Computed values

rev-vdW-DF2 gives the surface step Rh(CH2CHCH2)3* + O* → Rh(CH2CHCH2)2(CH2CHCH)* + OH* on the (111) face of rhodium (remark: this method missed its lab check; a lower path, on which other bonds change too, may exist; the barrier may be far too high, as the path may not begin at the reactant's lowest pose) an activation barrier with respect to the separately adsorbed reactants of 1.30 eV.